Compound	Space group	Case	Method	Result	experiment
La3 Rh1 S2	I4/mmm, #139	-	PET-OMat-S (machine-learned potential)	shear modulus (Hill average) 30.07 GPa; Young's modulus (Hill average) 79.37 GPa; elastic constant C11 101.7 GPa; elastic constant C12 66.68 GPa; elastic constant C13 46.29 GPa; elastic constant C33 140.7 GPa	-
Au2 Se1	P3̄m1, #164	-	optPBE-vdW	volume 21.1 Å³ per atom	-
Ba1 O8 Sc4 Sr1	F4̄3m, #216	-	PBEsol	volume 14.4 Å³ per atom	-
Cl6 K1 Na1 Sr2	R3, #146	+0.75% uniaxial strain along [11-20]	r²SCAN	volume 31.1 Å³ per atom	-
wurtzite cadmium monoxide	-	started as wurtzite	MVS	calculated smallest direct gap 0.441 eV	CdO (Fm-3m): smallest direct gap = 2.29 eV (polycrystal, Burstein-shifted, degenerate n-type, 0.9-1.6e20 electrons per cm3, photocurrent quantum-yield spectra)
CuVF6	R-3	-	r²SCAN	volume 11.8 Å³ per atom	-
CaAs	P63/mmc	started as wurtzite	PBEsol	formation energy -0.56 eV per atom	-
KSnS2	R-3m	-	r²SCAN	bulk modulus 40 GPa	-
Mo1 Ni1 Ru2	P4/mmm, #123	+1.6% uniaxial strain along [100], other dimensions held	PBEsol	density of states within about 0.2 eV of the Fermi level 0.713 states/eV per atom; mean Fermi velocity 4.350 10⁵ m/s; energy relative to the unstrained cell 4.504 meV/atom; uniaxial stress, positive in tension 7.189 GPa	-
InAl3Sb2As2	R3m	-1.5% biaxial strain in the (0001) plane	PBEsol	energy relative to the unstrained cell 4.665 meV/atom; mean in-plane stress, positive in tension -1.834 GPa	-
Ir3CuAl3	R3m	-3.6% biaxial strain in the (10-10) plane, other dimensions held	r²SCAN	density of states within about 0.2 eV of the Fermi level 0.534 states/eV per atom; energy relative to the unstrained cell 63.18 meV/atom; mean in-plane stress, positive in tension -21.92 GPa	-
Co2 Cu3 Mo1	P6̄m2, #187	on the lattice of MoRu3Co2	PBEsol+SOC	density of states within about 0.2 eV of the Fermi level 1.021 states/eV per atom; largest spin moment on one atom 1.713 μB; largest orbital moment on one atom, in size 0.097 μB	-
Nb6AlSnC2	Fm-3m	-	r²SCAN	density 7.491 g/cm³; mean distance to the nearest neighbour 2.339 Å; lattice constant a 8.639 Å; mean distance from the Nb site to its 2 nearest neighbours 2.160 Å	-
Mg1 Sn1 Zn1	P6₃/mmc, #194	-	LDA	volume 19.3 Å³ per atom	-
Co4 Fe4 Ga4 Nb1 Ta3	P4̄3m, #215	-1.5% biaxial strain in the (111) plane	PBEsol	volume 12.4 Å³ per atom	-
Ba3 Mn1 O6 Sb2	P3̄m1, #164	at 3 GPa	PBEsol	volume 16.1 Å³ per atom	-